Computed values

## InGaZnO4 (amorphous), Zn atom (bonded to 4 O; 2.84 Å from the defect) at interstitial H (charge -1; as H on metal; nearest metals In at 1.8 Å, Zn at 2.0 Å, In at 2.2 Å, In at 2.7 Å and Zn at 2.8 Å)
r2SCAN results
remark: not checked against measurements; a learned potential made the glass; usually not the lowest form at this charge; without the cell's charged background, about 0.2 eV higher per unit of positive charge; with the core hole its sign may differ
Zn 1s binding energy shift in the initial-state approximation, relative to the Zn mean in the pristine film: -0.10 eV
initial-state Zn 1s core-level binding energy shift relative to the same atom in the defect-free structure: -0.11 eV